When SrRh2F11 (I4/mcm) is calculated with r2SCAN meta-GGA (remark: without LO-TO splitting), the highest Γ-point phonon frequency is 713 cm⁻¹. When Ag2SnTe2Se (Cmc21, #36) is calculated with r2SCAN+rVV10 (remark: without LO-TO splitting), the highest Γ-point phonon frequency is 200 cm⁻¹. When MnSe2O5 (C2/c, #15) is calculated with r2SCAN+U (remark: without LO-TO splitting), the highest Γ-point phonon frequency is 860 cm⁻¹. We ran r2SCAN meta-GGA on Sn2O(SO4) (P-421c) (remark: without LO-TO splitting) and found that its highest Γ-point phonon frequency is 1162 cm⁻¹. We ran r2SCAN+rVV10 on As2Se2S (R-3m, #166) (remark: without LO-TO splitting) and found that its highest Γ-point phonon frequency is 267 cm⁻¹. We ran r2SCAN meta-GGA on LiGeTaO5 (P21/c) (remark: without LO-TO splitting) and found that its highest Γ-point phonon frequency is 965 cm⁻¹. When ZnVO3 (P-1, #2) is calculated with r2SCAN+U (remark: without LO-TO splitting), the highest Γ-point phonon frequency is 736 cm⁻¹. We ran r2SCAN+rVV10 on BiAlTeCl4 (I-4, #82) (remark: without LO-TO splitting) and found that its highest Γ-point phonon frequency is 519 cm⁻¹.